DFT results

Crystal  Symmetry  experiment  Functional  Result
ZrO(SO4) (zirconyl sulfate)  I-4m2  -  GGA-PBEsol  density 3.79 g cm⁻³
LaOs2GeSi  P4/nmm  -  r2SCAN+rVV10  density 11.33 g cm⁻³; E_compound − E_competing phases 29 meV atom⁻¹; E_coh 6.67 eV per atom; DOS(EF) 0.44 per eV per atom
YbNiSiF  P4/nmm  -  r²SCAN  density 7.74 g cm⁻³; E_compound − E_competing phases 86 meV atom⁻¹; E_coh 4.96 eV per atom; DOS(EF) 0.55 per eV per atom
orthorhombic cadmium diphosphide  -  density 4.19 g/cm³ (α, single crystal, directly measured density)  r²SCAN  density 4.12 g cm⁻³; E_compound − E_competing phases -45 meV atom⁻¹; E_coh 2.82 eV per atom
La2Hg17  R-3m  -  r²SCAN  density 12.34 g cm⁻³; E_compound − E_competing phases 54 meV atom⁻¹; E_coh 1.01 eV per atom; DOS(EF) 0.45 per eV per atom
Y3Th12P16  Im-3m  -  r²SCAN  density 7.38 g cm⁻³; E_coh 6.14 eV per atom; DOS(EF) 0.353 per eV per atom
Cs2UO4  I4/mmm  density 6.57 g/cm³ (ceramic, 298 K, theoretical density from X-ray lattice parameters, hot-pressed sample, powder XRD)  r²SCAN  density 6.50 g cm⁻³; E_compound − E_competing phases -107 meV atom⁻¹; E_coh 5.44 eV per atom
LuAuH  P-6m2  -  r²SCAN  density 12.63 g cm⁻³; E_compound − E_competing phases 263 meV atom⁻¹; E_coh 3.94 eV per atom; DOS(EF) 0.45 per eV per atom
Rb2Au2Cl5  P-1  -  rev-vdW-DF2  density 4.05 g cm⁻³; E_compound − E_competing phases 63 meV atom⁻¹; DOS(EF) 0.05 per eV per atom
CaScGe  P4/nmm  -  r2SCAN+rVV10  density 3.54 g cm⁻³; E_compound − E_competing phases 45 meV atom⁻¹; E_coh 4.25 eV per atom; DOS(EF) 0.14 per eV per atom
Rb3Au7  Cmmm  -  r2SCAN+rVV10  density 10.08 g cm⁻³; E_compound − E_competing phases -8 meV atom⁻¹; E_coh 3.17 eV per atom; DOS(EF) 0.22 per eV per atom
Cs2LiLaI6  I4/m  Cs2LiLaI6 (elpasolite, Fm-3m): density 4.3 g/cm³ (approximate value, Ce-doped)  r2SCAN+rVV10  density 4.45 g cm⁻³; E_compound − E_competing phases 7 meV atom⁻¹; E_coh 3.32 eV per atom